First-principles data

added Ru atom in a-In2O3, charge 0, mean over cells' lowest sites | PBEsol on r2SCAN geometries (remark: not checked against measurements; a learned potential made the glass; charge or spin leaves the guest in some cells) | insertion energy relative to bulk Ru: 0.26 eV | dissolution energy with respect to a free Ru atom: -7.50 eV
Zr5Sn3 in P63/mcm, r2SCAN structure | HSE06 | resistivity–mean free path product for transport along a, constant-λ approximation: 37.1 ×10⁻¹⁶ Ω m² | product of bulk resistivity and electron mean free path for current along c, with constant mean free path: 22.4 ×10⁻¹⁶ Ω m² | ρλ product (constant mean free path, from the direction-averaged conductivity): 30.4 ×10⁻¹⁶ Ω m²
clean TiN(100), surface Ti atom (bonded to 5 N, and to N of the adsorbate; level with the adsorbate-free surface's top heavy atom; one of 2 alike) beside intact adsorbed Zr(NMe2)4, coverage 0.86 per nm² | PBEsol ΔSCF on r2SCAN+rVV10 geometries (remark: its lab check passed, but had no case like this; its calibration, in a metal, may not carry over) | E_B(Ti 2p3/2) (E_F = 0, calibrated to one experimental line): 454.90 eV
bare (001) surface of monoclinic HfO2, surface O atom (bonded to 2 Hf, and to Si of the adsorbate; 0.1 Å above the adsorbate-free surface's top heavy atom) beside reacted SiMe3Cl (split into C3H9Si (on O) and Cl (on Hf)), coverage 0.95 per nm² | PBEsol ΔSCF on r2SCAN+rVV10 geometries (remark: its lab check passed, but had no case like this; the surface is metastable, as it has a lower form; other products may be lower) | O 1s XPS binding energy referred to the vacuum level of the surface before adsorption and calibrated to a single measured peak: 536.79 eV | O 1s BE shift from the substrate signal: 0.60 eV